Calculated properties

crystal & space group & case & functional & remark & result \\
\hline
Mg2TaSe3 & P-3m1, no. 164 & - & DFT-HSE06 & - & density of states N(E) averaged over approximately EF ± 0.2 eV 0.256 states/eV per atom \\
Cu3Au-type PdCu3 & - & - & DFT-PBEsol & - & density of states N(E) averaged over approximately EF ± 0.2 eV 0.385 states/eV per atom; average band velocity magnitude at EF 6.893 10⁵ m/s \\
ZrTi2NiSi4 & Pm, no. 6 & (001) biaxial strain, ε = -1.2% & DFT (LDA) & - & density of states N(E) averaged over approximately EF ± 0.2 eV 0.573 states/eV per atom; E(ε) − E(0) 2.658 meV atom⁻¹; average of the two in-plane principal stresses (tension taken as positive) -2.334 GPa \\
NbS (niobium monosulfide) & P-6m2, no. 187 & +1.5% uniaxial deformation along [1-100] & DFT-HSE06 & - & density of states N(E) averaged over approximately EF ± 0.2 eV 0.513 states/eV per atom; average band velocity magnitude at EF 6.768 10⁵ m/s; E(ε) − E(0) 2.491 meV atom⁻¹; uniaxial stress (tension positive) 3.527 GPa \\
PdIn2F5 & P4/mmm, no. 123 & (001) biaxial strain, ε = +1% & DFT-PBEsol & - & density of states N(E) averaged over approximately EF ± 0.2 eV 0.066 states/eV per atom; E(ε) − E(0) -0.086 meV atom⁻¹; average of the two in-plane principal stresses (tension taken as positive) 0.414 GPa \\
Pb7Bi2 & P-31m, no. 162 & - & DFT (LDA) & - & density of states N(E) averaged over approximately EF ± 0.2 eV 0.604 states/eV per atom \\
Nb2Co3Cu & R-3m, no. 166 & (10-10) biaxial strain, ε = +2% & WC & - & density of states N(E) averaged over approximately EF ± 0.2 eV 1.449 states/eV per atom \\
Ti3Pd2PtIn3 & P-62m, no. 189 & +2.4% uniaxial deformation along [0001] & DFT-PBEsol & - & density of states N(E) averaged over approximately EF ± 0.2 eV 0.651 states/eV per atom; largest atomic spin magnetic moment 0.312 Bohr magnetons; uniaxial stress (tension positive) 1.260 GPa \\
ZrNiSi3 & Cmmm & - & DFT-HSE06 & - & density of states N(E) averaged over approximately EF ± 0.2 eV 0.165 states/eV per atom \\
LuPt3Ge & P4mm, no. 99 & - & r2SCAN+rVV10 & - & density of states N(E) averaged over approximately EF ± 0.2 eV 0.350 states/eV per atom \\
Ti3S4Se2 & P3m1, no. 156 & - & rev-vdW-DF2 & - & density of states N(E) averaged over approximately EF ± 0.2 eV 0.436 states/eV per atom \\
CuAg6Bi2 & P-62m, no. 189 & - & DFT-r2SCAN & doubtful: the k-mesh, or the interpolation on it, may be too coarse & density of states N(E) averaged over approximately EF ± 0.2 eV 0.258 states/eV per atom \\